DFT results

Within PBE0, Si$_{6}$Sn$_{3}$Ge$_{2}$C (P3) (remark: doubtful: it includes the strain energy of another functional's geometry) is found to have a ΔH$_{mix}$ relative to Si$_{2}$SnGe (P31m) and Si$_{2}$SnC (P31m) of 36.31 meV/atom.